Task: estimate the rev-vdW-DF2 result for the reaction chd* → cyclo[CH2CHCHCHCHCH]* + H* on Ir(111) precovered with 2.5 Me-amd per nm² (1.61 nm² cell, Me-amd: N,N'-dimethylacetamidinate, chd: 1,3-cyclohexadiene).
Answer: C-H distance in the transition state (breaking bond) 1.52 Å, magnitude of the transition state's imaginary frequency (rigid slab) 748 cm-1, net Bader charge on the adsorbate in the transition state -0.24 e and zero-point correction to the forward barrier -0.13 eV

Q: What does rev-vdW-DF2 give for the reaction Ni(EtCp)2* → Ni(cyclo[C(CHCH3)CHCHCHCH])(EtCp)* + H* on Ni/Si-terminated NiSi(111) precovered with 3.9 I per nm² (1.54 nm² cell) (remark: the layer rearranges into a higher form than its reference, and a lower one may exist)?
A: The C-H distance in the transition state (breaking bond) is 1.69 Å, the magnitude of the transition state's imaginary frequency (rigid slab) is 582 cm-1, the net Bader charge on the adsorbate in the transition state is -0.66 e and the zero-point correction to the forward barrier is -0.16 eV.

Task: estimate the rev-vdW-DF2 result for CH* → C* + H* on Al/Ru-terminated RuAl(110).
Answer: C-H distance in the transition state (breaking bond) 1.61 Å, magnitude of the transition state's imaginary frequency (rigid slab) 887 cm-1, net Bader charge on the adsorbate in the transition state -0.79 e and zero-point correction to the forward barrier -0.13 eV

Q: What does rev-vdW-DF2 give for the reaction chd* → cyclo[CH2CHCHCHCHCH]* + H* on Mo/Si-terminated tetragonal MoSi2(110) (chd: 1,3-cyclohexadiene) (remark: the barrier may be too low, as DFT didn't follow the whole path)?
A: The C-H distance in the transition state (breaking bond) is 1.71 Å, the magnitude of the transition state's imaginary frequency (rigid slab) is 99 cm-1, the net Bader charge on the adsorbate in the transition state is -1.03 e and the zero-point correction to the forward barrier is -0.10 eV.

Q: What does rev-vdW-DF2 give for the reaction Co(iPr-amd)* → Co(CH3CH(CH3)NC(CH2)NCH(CH3)CH3)* + H* on Co/Si-terminated CoSi2(110) (iPr-amd: N,N'-diisopropylacetamidinate) (remark: a much lower path may exist)?
A: The C-H distance in the transition state (breaking bond) is 1.49 Å, the magnitude of the transition state's imaginary frequency (rigid slab) is 740 cm-1, the net Bader charge on the adsorbate in the transition state is -1.48 e and the zero-point correction to the forward barrier is -0.18 eV.

Q: What does rev-vdW-DF2 give for the reaction Ru(C6H6)(chd)* + O* → Ru(cyclo[CCHCHCHCHCH])(chd)* + OH* on Ru(10-15) precovered with 5.9 O per nm² (1.69 nm² cell, chd: 1,3-cyclohexadiene) (remark: the layer rearranges into a higher form than its reference, and a lower one may exist; the search may have missed a lower arrangement of the layer)?
A: The C-H distance in the transition state (breaking bond) is 1.41 Å, the H-O distance in the transition state (forming bond) is 1.28 Å, the magnitude of the transition state's imaginary frequency (rigid slab) is 1617 cm-1, the net Bader charge on the adsorbate in the transition state is -0.69 e and the zero-point correction to the forward barrier is -0.16 eV.

Q: What does rev-vdW-DF2 give for the surface reaction CH₂CHCH* + O* ⟶ CHCHCH* + OH* on the Rh(100) slab (remark: a lower path, on which other bonds change too, may exist)?
A: The C-H distance in the transition state (breaking bond) is 1.45 Å, the H-O distance in the transition state (forming bond) is 1.35 Å, the magnitude of the transition state's imaginary frequency (rigid slab) is 1575 cm-1, the net Bader charge on the adsorbate in the transition state is -0.95 e and the zero-point correction to the forward barrier is -0.11 eV.

Task: estimate the rev-vdW-DF2 result for the bond-breaking step CH₃CH(CH₃)OH* → CH₃C(CH₃)OH* + hydrogen adatom on molybdenum (110) with a preadsorbed CH₂CHCHCH₂ density of 1.8 nm⁻² (slab cell with a surface area of 1.12 nm²) (remark: the layer has a lower arrangement that the search missed).
Answer: C-H distance in the transition state (breaking bond) 1.50 Å, magnitude of the transition state's imaginary frequency (rigid slab) 1080 cm-1, net Bader charge on the adsorbate in the transition state -0.42 e and zero-point correction to the forward barrier -0.19 eV

Task: estimate the rev-vdW-DF2 result for formation of cyclo[C(O)CCHCH₂CHCCH₂CH₂]* and H* from cyclo[C(O)CCH₂CH₂CHCCH₂CH₂]* on the Pt(111) facet.
Answer: C-H distance in the transition state (breaking bond) 1.52 Å, magnitude of the transition state's imaginary frequency (rigid slab) 798 cm-1, net Bader charge on the adsorbate in the transition state -0.16 e and zero-point correction to the forward barrier -0.13 eV